Computed values

ωB97M-V//ωB97X-D3(BJ) run on gaseous InBr3, name: indium tribromide finished: In(5s) character of the attached electron's orbital at the anion's equilibrium geometry = 37 %, Br(4p) character of the attached electron's orbital at the anion's equilibrium geometry = 37 %, In(5p) character of the attached electron's orbital at the anion's equilibrium geometry = 19 %, share of the attached electron's orbital in the relaxed anion not accounted for by the isolated atoms' occupied shells = 6 %, root-mean-square radius of the excess electron's orbital at the optimized anion geometry = 2.3 Å